We ran r2SCAN on an In atom (neighbours O at 2.10, 2.11, 2.15, 2.20 and 2.27 Å; nearest metal Zn at 3.03 Å; 4.53 Å from the defect) at an O vacancy (charge +1; the missing O was bonded to 2 Ga and 1 Zn; nearest metals Ga at 1.7 Å, Zn at 1.9 Å, In at 2.8 Å, Ga at 2.8 Å and In at 3.4 Å) in amorphous InGaZnO4 (remark: not checked against measurements; a learned potential made the glass; this method's Ga and In couplings were 30 to 70% too small in two measured radicals; the isotropic part lacks core polarization; this form is never the stable one in HSE06) and found that its isotropic hyperfine parameter a for In-115 is 125 MHz, its ¹¹⁵In A-tensor principal value (smallest by absolute value) is 122 MHz, its intermediate-magnitude principal value of the ¹¹⁵In hyperfine tensor is 123 MHz and its principal hyperfine parameter Aii of ¹¹⁵In (largest in magnitude) is 131 MHz. We ran r2SCAN on an In atom (neighbours O at 2.07, 2.10, 2.14 and 2.18 Å; nearest metal Ga at 2.90 Å; 3.94 Å from the defect) with the most spin in its sphere at an O vacancy holding one H (charge 0; as H on metal; the missing O was bonded to 1 In and 2 Ga; nearest metals Ga at 1.8 Å, In at 2.1 Å, Ga at 2.7 Å, Ga at 3.5 Å and Ga at 3.6 Å) in amorphous ternary oxide containing indium and gallium in a mole ratio of 1 to 5 (remark: not checked against measurements; a learned potential made the glass; it may ionize in a larger cell; this method's Ga and In couplings were 30 to 70% too small in two measured radicals; the isotropic part lacks core polarization; this form is never the stable one in HSE06) and found that its isotropic hyperfine parameter a for In-115 is 4897 MHz, its ¹¹⁵In A-tensor principal value (smallest by absolute value) is 4847 MHz, its intermediate-magnitude principal value of the ¹¹⁵In hyperfine tensor is 4853 MHz and its principal hyperfine parameter Aii of ¹¹⁵In (largest in magnitude) is 4991 MHz. When an In atom (neighbours O at 2.11, 2.13, 2.18, 2.22, 2.27 and 2.36 Å; nearest metal In at 3.07 Å; 4.39 Å from the defect) at an O vacancy holding one H (charge 0; as H on metal; the missing O was bonded to 2 In, 1 Ga and 1 Zn; nearest metals In at 1.7 Å, In at 1.8 Å, Ga at 2.5 Å, Zn at 2.6 Å and Zn at 3.2 Å) in amorphous In-Ga-Zn oxide (In:Ga:Zn = 2:1:3) is calculated with HSE06 on r²SCAN geometries (remark: not checked against measurements; a learned potential made the glass; this method's Ga and In couplings were 30 to 70% too small in two measured radicals; the isotropic part lacks core polarization; this form is never the stable one in HSE06), the isotropic hyperfine parameter a for In-115 is -24.0 MHz, the ¹¹⁵In A-tensor principal value (smallest by absolute value) is -23.4 MHz, the intermediate-magnitude principal value of the ¹¹⁵In hyperfine tensor is -24.0 MHz and the principal hyperfine parameter Aii of ¹¹⁵In (largest in magnitude) is -24.5 MHz. When an In atom (neighbours O at 2.06, 2.09, 2.15, 2.15 and 2.30 Å; nearest metal In at 3.38 Å; 4.75 Å from the defect) at an O vacancy (charge +1; the missing O was bonded to 3 In; nearest metals In at 1.5 Å, In at 1.9 Å, In at 3.4 Å, Zn at 3.5 Å and In at 3.5 Å) in amorphous ternary oxide containing indium and zinc in a mole ratio of 2 to 1 is calculated with LAK on r²SCAN geometries (remark: not checked against measurements; a learned potential made the glass; it may ionize in a larger cell; the isotropic part lacks core polarization; this form is never the stable one in HSE06), the isotropic hyperfine parameter a for In-115 is 137 MHz, the ¹¹⁵In A-tensor principal value (smallest by absolute value) is 134 MHz, the intermediate-magnitude principal value of the ¹¹⁵In hyperfine tensor is 134 MHz and the principal hyperfine parameter Aii of ¹¹⁵In (largest in magnitude) is 143 MHz.